DFT results

AlN:In (33.3 cat%), layered hexagonal structure with the layers fixed flat, clamped to the wurtzite phase's (0001) plane at +3% biaxial strain, one quasi-random Al32In16N48 cell
functional: r²SCAN+rVV10
average QTAIM atomic charge of Al: 2.51 e
average QTAIM atomic charge of In: 1.63 e
average QTAIM atomic charge of N: -2.21 e

NaCl-type Al0.75Sc0.25N with zinc substituting for 2.08% of the cations and oxygen for 2.08% of the anions, stress-free, one quasi-random Al35Sc12ZnN47O cell
functional: r²SCAN+rVV10
average QTAIM atomic charge of Al: 2.53 e
average QTAIM atomic charge of Sc: 1.90 e
average QTAIM atomic charge of Zn: 1.19 e
average QTAIM atomic charge of N: -2.36 e
average QTAIM atomic charge of O: -1.54 e

wurtzite AlN with B on 4.17% of the cation sites, (0001) film at 0% biaxial strain, one quasi-random Al46B2N48 cell
functional: r²SCAN+rVV10
average QTAIM atomic charge of Al: 2.50 e
average QTAIM atomic charge of B: 2.19 e
average QTAIM atomic charge of N: -2.49 e

cubic rocksalt (B1) AlN with boron and yttrium substituting 12.5% and 12.5% of the cations, respectively, stress-free, one quasi-random Al36B6Y6N48 cell
functional: r²SCAN+rVV10
average QTAIM atomic charge of Al: 2.52 e
average QTAIM atomic charge of Y: 2.01 e
average QTAIM atomic charge of B: 2.25 e
average QTAIM atomic charge of N: -2.42 e

Ca-Si co-doped wurtzite AlN with 16.7% Ca and 16.7% Si on the cation sites, (0001) film at +2% biaxial strain, one quasi-random Al32Ca8Si8N48 cell
functional: r²SCAN+rVV10
average QTAIM atomic charge of Al: 2.49 e
average QTAIM atomic charge of Ca: 1.44 e
average QTAIM atomic charge of Si: 3.11 e
average QTAIM atomic charge of N: -2.42 e

B1-structure Al0.75Sc0.25N with O at an anion-site fraction of 12.5% and charge-compensating cation vacancies at a cation-site fraction of 4.17%, stress-free, one quasi-random Al34Sc12N42O6 cell
functional: r²SCAN+rVV10
average QTAIM atomic charge of Al: 2.53 e
average QTAIM atomic charge of Sc: 1.91 e
average QTAIM atomic charge of N: -2.36 e
average QTAIM atomic charge of O: -1.65 e

vacancy-compensated Al-doped ZrO2 in the antipolar Pbca structure, 6.25% Al on cation sites, 1.56% V_O on O sites, clamped to the polar phase's (111) plane at +2% biaxial strain, in its own lowest orientation, one quasi-random Zr30Al2O63 cell
functional: r²SCAN+rVV10
average QTAIM atomic charge of Al: 2.59 e
average QTAIM atomic charge of Zr: 2.69 e
average QTAIM atomic charge of O: -1.36 e

Mg-Sn co-doped wurtzite AlN with 12.5% Mg and 12.5% Sn on the cation sites, stress-free, one quasi-random Al36Mg6Sn6N48 cell
functional: r²SCAN+rVV10
average QTAIM atomic charge of Al: 2.50 e
average QTAIM atomic charge of Sn: 2.02 e
average QTAIM atomic charge of Mg: 1.69 e
average QTAIM atomic charge of N: -2.34 e

non-polar orthorhombic HfO2 (space group Pbcn) doped with 6.25 cat.% Al and charge-balanced by oxygen vacancies on 1.56% of oxygen sites, clamped to the polar phase's (001) plane at 0% biaxial strain, in its own lowest orientation, one quasi-random Hf30Al2O63 cell
functional: r²SCAN+rVV10
average QTAIM atomic charge of Al: 2.59 e
average QTAIM atomic charge of Hf: 2.74 e
average QTAIM atomic charge of O: -1.39 e

calcium and zirconium co-doped AlN, hexagonal BN-like polymorph with planarity enforced, 8.33% and 8.33% of cation sites respectively, stress-free, one quasi-random Al40Ca4Zr4N48 cell
functional: r²SCAN+rVV10
average QTAIM atomic charge of Al: 2.51 e
average QTAIM atomic charge of Ca: 1.39 e
average QTAIM atomic charge of Zr: 2.32 e
average QTAIM atomic charge of N: -2.40 e

zincblende Al0.67Sc0.33N containing compensating cation vacancies (2.08% of cation sites) and nitrogen vacancies (2.08% of nitrogen sites), stress-free, one quasi-random Al31Sc16N47 cell
functional: r²SCAN+rVV10
average QTAIM atomic charge of Al: 2.48 e
average QTAIM atomic charge of Sc: 1.87 e
average QTAIM atomic charge of N: -2.27 e

zinc and hafnium co-doped AlN, hexagonal BN-like polymorph with planarity enforced, 16.7% and 16.7% of cation sites respectively, stress-free, one quasi-random Al32Zn8Hf8N48 cell
functional: r²SCAN+rVV10
average QTAIM atomic charge of Al: 2.52 e
average QTAIM atomic charge of Zn: 1.13 e
average QTAIM atomic charge of Hf: 2.35 e
average QTAIM atomic charge of N: -2.26 e